La6P2SeTe3 (space group C2/m) was studied in r²SCAN+rVV10, where its shear modulus equals 37.1 GPa, its Young's modulus equals 94.1 GPa, its Poisson ratio equals 0.27, its density equals 6.13 g/cm³, its hydrostatic bulk modulus equals 67.6 GPa and its universal anisotropy index equals 1.8.